Computed values

Sc8As3SeS4 in R-3m, P substituting for As, 1 in 6 by r2SCAN+SOC -> density of states within about 0.4 eV of the Fermi level 0.414 states/eV per atom